Ga1 In1 O3 (space group R3c) | DFT (r2SCAN) | density 7.03 g/cm³ | energy above competing phases 45 meV/atom | cohesive energy 4.68 eV/atom
MgHfS3 (space group R-3) | r2SCAN+rVV10 | density 4.82 g/cm³ | energy above competing phases 33 meV/atom | cohesive energy 5.28 eV/atom
Co3 Te8 (space group R-3) | r2SCAN+rVV10 | density 7.87 g/cm³ | energy above competing phases 28 meV/atom | cohesive energy 3.31 eV/atom | states at Fermi level 0.19 per eV per atom
Al2 Ge1 Sb4 Zn1 (space group I-42m) | r2SCAN+rVV10 | density 4.92 g/cm³ | energy above competing phases 17 meV/atom | cohesive energy 3.17 eV/atom
Co1 Ru1 Si2 (space group R3) | DFT (r2SCAN) | density 7.47 g/cm³ | energy above competing phases 18 meV/atom | cohesive energy 5.64 eV/atom | states at Fermi level 0.08 per eV per atom
YAlTeO6 (space group P312) | DFT (r2SCAN) | density 5.28 g/cm³ | energy above competing phases -11 meV/atom | cohesive energy 5.60 eV/atom
stannite CuZn2GaSe4 (space group I-42m) | DFT (r2SCAN) | density 5.41 g/cm³ | energy above competing phases 4 meV/atom | cohesive energy 3.18 eV/atom
K2 Mg1 P1 (space group P4/nmm) | DFT (r2SCAN) | density 1.51 g/cm³ | energy above competing phases 61 meV/atom | cohesive energy 2.25 eV/atom